1. Ba3SrBi2S (space group Immm): r²SCAN+rVV10 elastic constant C11 73.9 GPa, elastic constant C12 6.0 GPa, elastic constant C13 14.9 GPa, elastic constant C22 80.2 GPa, elastic constant C23 9.6 GPa, elastic constant C33 70.7 GPa
2. La2BiCuSe5 (space group Cmc21): r²SCAN+rVV10 elastic constant C44 19.5 GPa, elastic constant C55 48.4 GPa, elastic constant C66 26.4 GPa
3. CaLaPdPt (space group Amm2): r2SCAN elastic constant C44 23.0 GPa, elastic constant C55 37.2 GPa, elastic constant C66 29.2 GPa
4. vanadium pentoxide (space group Pnma): r²SCAN+rVV10 elastic constant C11 109 GPa, elastic constant C12 53.9 GPa, elastic constant C13 16.3 GPa, elastic constant C22 217 GPa, elastic constant C23 24.9 GPa, elastic constant C33 53.7 GPa
5. Cr3RuN (space group Pm-3m): r2SCAN elastic constant C11 335 GPa, elastic constant C12 77.9 GPa, elastic constant C44 99.8 GPa
6. La2MgRu2 (space group C2/c): r2SCAN elastic constant C44 30.6 GPa, elastic constant C55 28.0 GPa, elastic constant C66 35.5 GPa, elastic constant C15 -16.3 GPa, elastic constant C25 -0.9 GPa, elastic constant C35 0.5 GPa
7. LaCuGa2Al (space group I-4m2): r2SCAN elastic constant C11 158 GPa, elastic constant C12 41.4 GPa, elastic constant C13 62.2 GPa, elastic constant C33 143 GPa, elastic constant C44 62.7 GPa, elastic constant C66 54.8 GPa
8. magnesium antimonide (space group P-3m1): r²SCAN+rVV10 elastic constant C11 83.3 GPa, elastic constant C12 40.9 GPa, elastic constant C13 22.5 GPa, elastic constant C33 88.3 GPa, elastic constant C44 17.7 GPa, elastic constant C14 -6.8 GPa
9. Ti5VRh6 (space group Immm): r2SCAN elastic constant C11 281 GPa, elastic constant C12 151 GPa, elastic constant C13 166 GPa, elastic constant C22 331 GPa, elastic constant C23 162 GPa, elastic constant C33 277 GPa
10. ZnIn2Te2Se2 (space group C2): r²SCAN+rVV10 elastic constant C11 82.8 GPa, elastic constant C12 28.4 GPa, elastic constant C13 11.3 GPa, elastic constant C22 46.6 GPa, elastic constant C23 24.5 GPa, elastic constant C33 56.5 GPa
11. Nb5Pd (space group Cmmm): r2SCAN elastic constant C44 56.5 GPa, elastic constant C55 44.8 GPa, elastic constant C66 81.7 GPa
12. Y3Cu2Ge4 (space group C2/m): r2SCAN elastic constant C11 160 GPa, elastic constant C12 60.0 GPa, elastic constant C13 47.7 GPa, elastic constant C22 184 GPa, elastic constant C23 66.1 GPa, elastic constant C33 179 GPa